With r2SCAN meta-GGA, we obtain for tetragonal Ag4Si [I4/m] a net magnetic moment of 0.00 μB/atom.
With HSE06 hybrid DFT, we obtain for CaPb2Br6 [R-3m] a calculated band gap of 3.52 eV.
With HSE06 hybrid DFT, we obtain for rhombohedral PaV3O6 [R3] a calculated band gap of 1.87 eV.
Calculations on a (10-1)-oriented monoclinic Pb16Tm7LuSb8O48 surface [C2] with r2SCAN meta-GGA yield a surface energy of 1.02 J/m2.
With r2SCAN meta-GGA, we obtain for CaPrAlO4 [Cmcm] (remark: 4f moments left out) a net magnetic moment of 0.00 μB/atom.
Calculations on Bi2W3O10(TeO3)2 [C2/c] with DD-r2SCANH with spin-orbit coupling yield a calculated band gap of 4.37 eV.
Calculations on orthorhombic La2SnSb [Cmcm] with r2SCAN meta-GGA yield a shear modulus of 29 GPa and a Young's modulus of 73 GPa.
With r2SCAN meta-GGA, we obtain for a neutral missing Th atom in tetragonal Th2Pd2Sb [P4/mbm] a change of the net moment by a vacancy of 0.00 μB.